DFT results

OFR2 run on K2Ag2TiS4 [No. 3], C222-ordered, unlike-pair fraction 50% (remark: doubtful: it includes the strain energy of another functional's geometry) finished: energy relative to the C222 ordering with 100% unlike pairs = 34.78 meV per atom
PBEsol run on LuHgSn2 [No. 129], using the LuGaSn2 cell parameters (remark: doubtful) finished: D(E) averaged from about 0.2 eV below to about 0.2 eV above EF = 0.386 states/eV per atom
r²SCAN run on Y2ZnSnO6 [No. 12] finished: E_f = -2.78 eV per atom
PBEsol run on ZrFe4Al8 [No. 139], under 5 GPa finished: volume = 13.3 Å3/atom
PBEsol run on TiAgCo2 [No. 123] finished: D(E) averaged from about 0.2 eV below to about 0.2 eV above EF = 0.690 states/eV per atom, ⟨vF⟩ = 2.229 10⁵ m/s, DOS spin polarization near EF = -82.65 %, modulus of rigidity (Hill average) = 99.92 GPa, isotropic Young's modulus in the Voigt–Reuss–Hill (VRH) scheme = 255.9 GPa, c11 = 296.7 GPa
r²SCAN run on La2CrRu3P4 [No. 115] finished: net spin moment = 0.32 μ_B/atom
SOGGA run on In7GaP5As3 [No. 156] finished: calculated lowest direct bandgap = 0.147 eV
LDA run on Al2Ga2N2PAs [No. 8] (remark: doubtful: it includes the strain energy of another functional's geometry) finished: E_f = -0.62 eV per atom